DFT results

Interstitial Ru in 2H-MoTe2 in P63/mmc was studied in r²SCAN+rVV10 with HSE06 band edges (remark: a lower state may be missing; a charge may not be stable; such peaks were too low in GaN), where its emission peak energy for radiative electron capture in charge state +1 equals 0.54 eV.